First-principles data

[r2SCAN] BaPdP, slab cut parallel to the (11-20) plane, around 8 Å in thickness, indices relative to the ordered structure's axes, outermost Ba exchanged for Ca: theoretical energy gap = 0.0 eV